GGA-PBEsol predicts that fluorite-type AuIn2 (under +3.6% shear between [001] and [110]) has a σ_shear of 0.833 GPa.
GGA-PBEsol predicts that Ru7Al [Fm-3m] (under +2.25% shear between [110] and [001]) has a σ_shear of 4.205 GPa.
GGA-PBEsol gives Ta2MoO8 [Cmm2] (+6.75% shear strain between [010] and [001]) a σ_shear of 3.719 GPa.
rev-vdW-DF2 predicts that HfTiSSe2Te [Pm] (under +4.5% shear between [001] and [010]) has a σ_shear of 1.750 GPa.
PBEsol+U predicts that rutile VO2 [P42/mnm] (+3% shear strain between [001] and [100]) has a σ_shear of 3.794 GPa.
optB88-vdW predicts that Ba2CuInO3S [P4/nmm] (under +4.5% shear between [110] and [001]) has a σ_shear of 1.919 GPa.
MACE-MPA-0 (machine-learned potential) predicts that CdPt5Pd2 [I4/mmm] (+3.6% shear strain between [001] and [100]) has a σ_shear of 2.984 GPa.